First-principles data

r2SCAN predicts that LaAgSi [Immm] has an interband ε2 (3 eV) of 8.6 and an interband ε2 (5 eV) of 7.0.
r²SCAN+rVV10 gives BaScTe3 [C2/m] an electrons per atom (filled shells, Ba 5p) of 6.0, a band centre from the valence band top (filled shells, Ba 5p) of -13.19 eV, an electrons per atom (filled shells, Sc 3d) of 1.7, a band centre from the valence band top (filled shells, Sc 3d) of -1.91 eV, an electrons per atom (filled shells, Te 5s) of 1.8 and a band centre from the valence band top (filled shells, Te 5s) of -10.27 eV.
r2SCAN gives LaPdZn2 [Cmcm] an elastic constant (C44) of 26.7 GPa, an elastic constant (C55) of 49.4 GPa and an elastic constant (C66) of 4.7 GPa.
r²SCAN shifted to the HSE06 gap gives Sr2YbTaO6 [P2_1/c] an onset of direct absorption at 1 per μm of 5.21 eV, a calculated onset above band gap of 0.02 eV, an onset of direct absorption at 10 per μm of 8.17 eV, a direct absorption at 589 nm of 0.00 per μm and an efficiency of an ideal solar cell 0.5 μm thick by direct absorption of 0.0 %.